{"formula": "LaCuO3", "sg": "R-3c", "case": "Bi substituting for Cu, 1 in 8", "xc": "r2SCAN+SOC", "D(E) averaged from about 0.4 eV below to about 0.4 eV above E_F [states/eV per atom]": 0.254}